First-principles data

[MS0] alpha-germanium(II) telluride (R3m, rhombohedral), +3% strain along [11-20], no Poisson relaxation (remark: doubtful: this method may have relaxed the cell to another structure than the given one): theoretical minimum direct energy gap = 0.408 eV
[PET-OMat-S (machine-learned potential)] BiAuCa2 (Immm, orthorhombic): volume = 27.8 Å3/atom
[PET-OMat-S (machine-learned potential)] GaTi4C2P (P-6m2, hexagonal): C44 = 125.8 GPa, Poisson's ratio (Hill) = 0.217, vL (polycrystal) = 7.606 km s⁻¹, transverse wave speed cT in a polycrystalline solid = 4.573 km s⁻¹, θD^el = 636.7 K
[hybrid DFT (HSE06)] ScInCs2S4 (P-3m1, trigonal), lattice parameters set to Rb2InScS4 values: theoretical minimum direct energy gap = 3.164 eV
[AM05] Au2SrSiSSe3 (P1, triclinic): formation energy per atom = -0.68 eV/atom
[HISS] Pt6AuMn (Fm-3m) (remark: not the ground state; doubtful): frequency of the lowest Γ-point optical mode (negative values denote imaginary frequencies) = 85.36 cm-1
[DFT (r2SCAN)] PtRuO4 (Cmmm, orthorhombic), 4 GPa: electronic density of states near the Fermi level (within about 0.2 eV) = 0.573 states/eV per atom
[DFT (PBEsol)] LiTlBr2 (Cmcm): hole conductivity effective mass (directional harmonic mean) = 0.673 m0
[DFT (PBEsol)] Sn2Zr (I4/mcm, tetragonal) (remark: without LO-TO splitting): maximum zone-center phonon frequency (no LO-TO splitting) = 248 cm-1
[DFT-LDA] Cu3Au-type Pt3V, under uniaxial strain of +3% in the [001] direction: theoretical band gap Eg = 0.00 eV
[HSE06+D3(BJ)] VNbMgO2F8 (Cm, monoclinic): bulk elastic modulus = 25 GPa
[DFT (PBEsol)] MoTi2C2Si (P-6m2, hexagonal): frequency of the lowest Γ-point optical mode (negative values denote imaginary frequencies) = 83.53 cm-1, phonon contribution to the basal-plane electrical resistivity at 300 K = 41.07 uOhm cm, phonon-limited resistivity along the c axis at 300 K = 83.56 uOhm cm, EPC constant λ = 0.922, electron MFP at 300 K = 3.722 nm